{"formula": "rhombohedral Sr6ScGaB6O18", "sg": "R-3, rhombohedral", "xc": "r²SCAN", "mean phonon frequency (Sr) [cm-1]": 140, "mean phonon frequency (Sc) [cm-1]": 274, "mean phonon frequency (Ga) [cm-1]": 236, "mean phonon frequency (B) [cm-1]": 899, "mean phonon frequency (O) [cm-1]": 477}
{"formula": "KIn(CO3)2", "sg": "R-3", "xc": "r²SCAN", "mean phonon frequency (K) [cm-1]": 134, "mean phonon frequency (In) [cm-1]": 164, "mean phonon frequency (C) [cm-1]": 1007, "mean phonon frequency (O) [cm-1]": 512}
{"formula": "CaHfS3", "sg": "Pnma", "xc": "r²SCAN", "mean phonon frequency (Ca) [cm-1]": 159, "mean phonon frequency (Hf) [cm-1]": 113, "mean phonon frequency (S) [cm-1]": 232}
{"formula": "rhombohedral NdNaS2", "sg": "R-3m, rhombohedral", "xc": "r²SCAN", "mean phonon frequency (Na) [cm-1]": 141, "mean phonon frequency (Nd) [cm-1]": 111, "mean phonon frequency (S) [cm-1]": 213}
{"formula": "scheelite-type europium orthovanadate", "xc": "r²SCAN", "mean phonon frequency (Eu) [cm-1]": 127, "mean phonon frequency (V) [cm-1]": 401, "mean phonon frequency (O) [cm-1]": 424}
{"formula": "Ca3Sn2O7", "sg": "Cmc21", "xc": "r²SCAN", "mean phonon frequency (Ca) [cm-1]": 223, "mean phonon frequency (Sn) [cm-1]": 216, "mean phonon frequency (O) [cm-1]": 409}
{"formula": "monoclinic strontium metaborate", "sg": "P2_1/c, monoclinic", "xc": "r²SCAN", "mean phonon frequency (Sr) [cm-1]": 142, "mean phonon frequency (B) [cm-1]": 844, "mean phonon frequency (O) [cm-1]": 565}
{"formula": "rhombohedral HgK3Rb3F8", "sg": "R-3m, rhombohedral", "xc": "r²SCAN", "mean phonon frequency (Rb) [cm-1]": 86, "mean phonon frequency (K) [cm-1]": 133, "mean phonon frequency (Hg) [cm-1]": 84, "mean phonon frequency (F) [cm-1]": 197}
{"formula": "RbPSeS2", "sg": "Immm", "xc": "r2SCAN+rVV10", "mean phonon frequency (Rb) [cm-1]": 67, "mean phonon frequency (P) [cm-1]": 391, "mean phonon frequency (Se) [cm-1]": 140, "mean phonon frequency (S) [cm-1]": 215}
{"formula": "orthorhombic CdHg2Te2Se", "sg": "Cmc2_1, orthorhombic", "xc": "r2SCAN+rVV10", "mean phonon frequency [cm-1]": 95, "Debye temperature of the mean phonon frequency [K]": 183, "widest phonon gap [cm-1]": 9, "zero point energy [meV/atom]": 17.7, "isochoric specific heat at 298 K [J/(g K)]": 0.172}
{"formula": "delafossite AgAlO2", "sg": "R-3m", "xc": "r²SCAN", "mean phonon frequency (Ag) [cm-1]": 139, "mean phonon frequency (Al) [cm-1]": 416, "mean phonon frequency (O) [cm-1]": 504}
{"formula": "scheelite-type lutetium orthovanadate", "sg": "I4_1/a, tetragonal", "xc": "r²SCAN", "mean phonon frequency (Lu) [cm-1]": 124, "mean phonon frequency (V) [cm-1]": 405, "mean phonon frequency (O) [cm-1]": 449}
{"formula": "tetragonal GaMnAg2Se4", "sg": "I-4, tetragonal", "xc": "r2SCAN+rVV10", "mean phonon frequency (Ag) [cm-1]": 81, "mean phonon frequency (Mn) [cm-1]": 176, "mean phonon frequency (Ga) [cm-1]": 167, "mean phonon frequency (Se) [cm-1]": 145}
{"formula": "rhombohedral iron(III) bromide", "sg": "R-3, rhombohedral", "xc": "r2SCAN+U+rVV10", "mean phonon frequency (Fe) [cm-1]": 174, "mean phonon frequency (Br) [cm-1]": 114}
{"formula": "HoBi2O4Br", "sg": "P4/mmm", "xc": "r²SCAN", "mean phonon frequency (Ho) [cm-1]": 126, "mean phonon frequency (Bi) [cm-1]": 115, "mean phonon frequency (O) [cm-1]": 395, "mean phonon frequency (Br) [cm-1]": 85}
{"formula": "cubic ordered In0.75Ga0.25P", "sg": "P-43m, cubic", "xc": "r²SCAN", "mean phonon frequency (In) [cm-1]": 124, "mean phonon frequency (Ga) [cm-1]": 166, "mean phonon frequency (P) [cm-1]": 296}